Computed values

DFT (PBEsol) gives Ba1 Br6 Cs1 Sb1 in P312, trigonal an E_form of -1.55 eV/atom. PET-OMat-S (machine-learned potential) predicts that In3 N6 Sc2 Y1 in P3̄m1, trigonal has an E_form of -0.80 eV/atom. PBEsol+D3 gives LaLuO₃ (lanthanum lutetium oxide) in Pnma, orthorhombic (remark: doubtful: it includes the strain energy of another functional's geometry) an E_form of -3.65 eV/atom. r2SCAN meta-GGA predicts that Al3 Ge1 Ru4 in Im3̄m, cubic has an E_form of -0.65 eV/atom. DFT-LDA predicts that In1 Sc1 Zn2 in P4/mmm, tetragonal has an E_form of -0.34 eV/atom. r2SCAN+rVV10 gives AlSiS in R-3m an E_form of -0.72 eV/atom. r2SCAN meta-GGA gives In1 O12 Y7 in Pm, monoclinic an E_form of -3.50 eV/atom. rVV10 predicts that Mo4SeTe7 in Cm has an E_form of -0.22 eV/atom.